DFT results

We ran PBEsol on SnGe₈Si (Cm) ((001) in-plane biaxial strain of +3%, no out-of-plane cell relaxation) and found that its mean distance to the nearest neighbour is 2.492 Å, its shortest distance from Sn to its first shell of neighbours is 2.635 Å and its longest distance from Sn to its first shell of neighbours is 2.691 Å.
We ran PBE on AgAl₅Se₈ (F-43m) ((001) in-plane biaxial strain of -4.5%, no out-of-plane cell relaxation) and found that its mean distance to the nearest neighbour is 2.437 Å, its shortest distance from Se to its first shell of neighbours is 2.425 Å and its longest distance from Se to its first shell of neighbours is 2.661 Å.
We ran PBE on a free-standing 2D crystal of TaPtS₄ (in-plane strain: +3%, biaxial) and found that its mean distance to the nearest neighbour is 2.452 Å, its height between the outermost atoms is 2.711 Å, its shortest distance from S to its first shell of neighbours is 2.447 Å and its longest distance from S to its first shell of neighbours is 2.513 Å.
When a free-standing 2D crystal of WMoTe₄ (in-plane strain: +1.6%, biaxial) is calculated with r²SCAN, the mean distance to the nearest neighbour is 2.738 Å, the height between the outermost atoms is 3.546 Å, the shortest distance from W to its first shell of neighbours is 2.736 Å and the longest distance from W to its first shell of neighbours is 2.740 Å.
We ran rVV10 on SnCdO2 (Cm) (on the lattice of SnGeO2) and found that its mean distance to the nearest neighbour is 2.230 Å and its mean distance from the Cd site to its 2 nearest neighbours is 2.297 Å.
When K₂Na₂OI₂ (I4/mmm) ((001) in-plane biaxial strain of +3.6%, no out-of-plane cell relaxation) is calculated with PBEsol, the mean distance to the nearest neighbour is 2.618 Å, the shortest distance from Na to its first shell of neighbours is 2.219 Å and the longest distance from Na to its first shell of neighbours is 2.219 Å.
When BiTeCl (P63mc) (+2% biaxial strain in the (0001) plane, other dimensions held) is calculated with PBE+D3(BJ), the mean distance to the nearest neighbour is 3.006 Å, the shortest distance from Bi to its first shell of neighbours is 2.989 Å and the longest distance from Bi to its first shell of neighbours is 3.041 Å.
When V2O5 (Pmm2) (on the lattice of Ta2O5) is calculated with PBE, the mean distance to the nearest neighbour is 1.828 Å and the mean distance from the V site to its first shell of neighbours is 2.042 Å.
When Nb₄Te₃ (R-3m) (in the Bi₄Te₃ lattice) is calculated with r2SCAN+rVV10, the mean distance to the nearest neighbour is 2.774 Å and the mean distance from the Nb site to its first shell of neighbours is 2.788 Å.
When Si₃N₄ (Fd-3m) (in the Ge₃N₄ lattice) is calculated with LDA, the mean distance to the nearest neighbour is 1.919 Å and the mean distance from the Si site to its first shell of neighbours is 1.957 Å.
We ran PBEsol on BaHf3O6 (P4/mmm) (on the lattice of BaTi3O6) and found that its mean distance to the nearest neighbour is 2.075 Å and its mean distance from the Hf site to its first shell of neighbours is 2.272 Å.
When Sr₂TiMnO₆ (P4/mmm) (in the Ca₂TiMnO₆ lattice) is calculated with PBEsol, the mean distance to the nearest neighbour is 2.028 Å and the mean distance from the Sr site to its 12 nearest neighbours is 2.675 Å.
We ran PBEsol on ScTaO₄ (P-4m2) (in the LuTaO₄ lattice) and found that its mean distance to the nearest neighbour is 2.025 Å and its mean distance from the Sc site to its 4 nearest neighbours is 2.065 Å.
When NiCu3 (R-3m) (+2% biaxial strain in the (0001) plane, other dimensions held) is calculated with PBEsol, the mean distance to the nearest neighbour is 2.509 Å, the shortest distance from Ni to its first shell of neighbours is 2.497 Å and the longest distance from Ni to its first shell of neighbours is 2.545 Å.
We ran PBE on In₂SbAs (P-4m2) (ε = +3% along [001], all other strain components zero) and found that its mean distance to the nearest neighbour is 2.789 Å, its shortest distance from Sb to its first shell of neighbours is 2.869 Å and its longest distance from Sb to its first shell of neighbours is 2.872 Å.
We ran PBEsol on W₅Mo₂N₇ (P-6m2) (+4.5% [0001]/[11-20] shear strain) and found that its mean distance to the nearest neighbour is 2.129 Å, its shortest distance from N to its first shell of neighbours is 2.108 Å and its longest distance from N to its first shell of neighbours is 2.319 Å.